{"compound": "zinc-blende InP", "space_group": "F-43m", "system": "Si on In's site next to interstitial H, charge 0, C3v symmetry, local vibrational mode: the highest of 7, mainly a stretch of Si-H", "method": "PBEsol at r²SCAN's lattice", "vibrational wavenumber in the harmonic approximation using a cell with 64 sites and a single k point [1/cm]": 1778}
{"compound": "zinc-blende Si₀.₅Ge₀.₅", "system": "substitutional Hg impurity at the Si site (Hg_Si), an ordered alloy, charge 0, spin 1, about C3v symmetry, nucleus: Si with 4 Ge at 2.37 to 2.40 Å, 4.78 Å from the atom with the most spin, mean of 3 alike", "method": "DD-PBE0 on HSE06 geometries", "remark": "the ground state is unsure; the isotropic part lacks core polarization", "²⁹Si Fermi contact term [MHz]": -2.47, "b(²⁹Si) (A∥ = a + 2b) [MHz]": -1.16}
{"compound": "baddeleyite-type HfO₂", "system": "vacancy-Nb pair (Vac_O–Nb_Hf), charge -1, spin 1, on the O site with 4 Hf at a mean 2.20 Å, about C1 symmetry, nucleus: Hf with 7 O at 2.04 to 2.28 Å, 3.32 Å from the atom with the most spin", "method": "DD-PBE0 on HSE06 geometries", "remark": "hardly checked against measurements for such a metal; the isotropic part lacks core polarization", "¹⁷⁷Hf Fermi contact hyperfine interaction [MHz]": 5.20, "¹⁷⁷Hf dipolar HFC A_dip (A∥ = A_iso + 2A_dip) [MHz]": -0.19}
{"compound": "amorphous In-Zn oxide (In:Zn = 1:3)", "system": "O atom (neighbours Zn at 1.93 Å (which has 4 O), Zn at 1.94 Å (4 O), Zn at 1.94 Å (4 O), In at 2.26 Å (6 O)), defect-free, quenched sample 5, 1 eV broadening, energy scale calibrated to ZnO's measured peak", "method": "LAK with a full core hole on r²SCAN geometries", "remark": "such values missed their lab check; a learned potential made the glass", "X-ray absorption onset E_onset at the O K edge (0.25 Mb criterion) [eV]": 531.90, "O K-edge XAS centroid (528–548 eV) [eV]": 538.75, "photon energy of the 1st of 3 absorption maxima at the oxygen K edge [eV]": 533.3, "photon energy of O K-edge absorption peak 2 of 3 [eV]": 538.2, "O K-edge XANES peak position (peak 3 of 3) [eV]": 541.6}